According to r²SCAN, tetragonal Os2LaSi2 [I4/mmm] has a shear modulus of 88 GPa and a Young's modulus of 217 GPa.

At the r²SCAN level, orthorhombic Lu2BaO4 [Pnma] shows a shear modulus of 71 GPa and a Young's modulus of 181 GPa.

At the r2SCAN+rVV10 level, Ag4SnTe5 [I-4] shows a shear modulus of 7 GPa and a Young's modulus of 19 GPa.

According to r2SCAN+rVV10, ScZr3 [P63/mmc] has a shear modulus of 47 GPa and a Young's modulus of 120 GPa.

At the r²SCAN level, CeRuAsN [P4/nmm] shows a shear modulus of 50 GPa and a Young's modulus of 128 GPa.

At the r²SCAN level, antiperovskite PbNd3N [Pm-3m] shows a shear modulus of 51 GPa and a Young's modulus of 126 GPa.

According to r²SCAN, Ba4Cu2Sc2O9 [Pmmm] has a shear modulus of 52 GPa and a Young's modulus of 135 GPa.

According to r²SCAN, Sc2NbN3 [P-3m1] has a shear modulus of 174 GPa and a Young's modulus of 423 GPa.